Calculated properties

| compound | space group | theory | result |
|---|---|---|---|
| La2Au2Zn | P4/mbm | r²SCAN | resistivity × MFP, worst axis 16.1 ×10⁻¹⁶ Ω m² |
| monoclinic Ti₆CO₂N₃ | C2/m | r²SCAN | resistivity × MFP, worst axis 19.4 ×10⁻¹⁶ Ω m² |
| tetragonal V₄Mn₃Rh | P4/mmm | r²SCAN | resistivity × MFP, worst axis 11.7 ×10⁻¹⁶ Ω m²; degree of transport spin polarisation -65 % |
| tetragonal TiV₄Mo₃ | P4/mmm | r²SCAN | resistivity × MFP, worst axis 6.72 ×10⁻¹⁶ Ω m²; degree of transport spin polarisation 10 % |
| trigonal CoAuSb₂ | P-3m1 | r²SCAN | resistivity × MFP, worst axis 20.0 ×10⁻¹⁶ Ω m²; degree of transport spin polarisation 17 % |
| Zr4MnNi | I422 | r²SCAN | resistivity × MFP, worst axis 22.8 ×10⁻¹⁶ Ω m² |
| tetragonal ZrCuAs₂ | P4/nmm | r²SCAN | resistivity × MFP, worst axis 41.6 ×10⁻¹⁶ Ω m² |
| tetragonal ZnGa₂Bi₂ | P4/mbm | r²SCAN | resistivity × MFP, worst axis 10.5 ×10⁻¹⁶ Ω m² |